{"formula": "sulfur at the Σ5 (210)[001] symmetric tilt grain boundary in bcc tungsten", "case": "most stable solute configuration, Γ = 1/0.90 atoms/nm²", "xc": "r²SCAN", "shortest S–W interatomic distance involving the solute [angstrom]": 2.37, "Bader charge of the sulfur solute [e]": -1.20, "V_Vor(S solute) [Å³]": 15.1}